Simulation summary

We ran LAK on KNa3Mg4Sb4 (I4mm, #107) (remark: doubtful: it includes the strain energy of another functional's geometry) and found that its excess enthalpy over a mechanical mixture of P4/nmm NaMgSb and P4/nmm KMgSb is 12.48 meV atom⁻¹.